compound & symmetry & theory & calculated smallest direct gap [eV] & calculated E_g (with SOC) [eV] & calculated E_g^dir (with SOC) [eV] \\
\hline
monoclinic Ba2CClIN2 & Cm & HSE06 & 5.27 & 5.03 & 5.20 \\